Computed values

TlUH2Cl8 (P-1) by r2SCAN+rVV10 -> magnetisation 0.035 T
B2 CoTi by r²SCAN -> magnetisation 0.39 T, spin polarisation at Fermi level 66 %
Cu$_3$Ba$_2$O$_4$F$_2$ (I4/mmm) by r²SCAN -> magnetisation 0.072 T
C$_6$H$_{12}$N$_2$NiO$_6$ (P2$_1$) by r2SCAN+U+rVV10 -> magnetisation 0.10 T
GaNiMg$_2$Ba (P4/mmm) by r²SCAN -> magnetisation 0.088 T, spin polarisation at Fermi level 5 %
Y2CuSi (P21/m) by r²SCAN -> magnetisation 0.12 T, spin polarisation at Fermi level 47 %
C$_{20}$H$_{24}$CuN$_{18}$O$_8$ (P$\bar{1}$) by r2SCAN+rVV10 -> magnetisation 0.017 T
ZnNa$_2$Rb$_3$F$_9$ (P$\bar{3}$m1) by r²SCAN -> magnetisation 0.10 T, spin polarisation at Fermi level -100 %
Pd$_5$TiSc$_4$ (P4/mmm) by r²SCAN -> magnetisation 0.068 T, spin polarisation at Fermi level 26 %
Ru$_2$TaZr (Fm$\bar{3}$m) by r²SCAN -> magnetisation 0.058 T, spin polarisation at Fermi level 46 %
CuRh$_6$Fe$_5$ (Cmmm) by r²SCAN -> magnetisation 1.67 T, spin polarisation at Fermi level -7 %
ZnEuBaTe$_3$ (Cmcm) by r2SCAN+rVV10 -> magnetisation 0.40 T, spin polarisation at Fermi level 87 %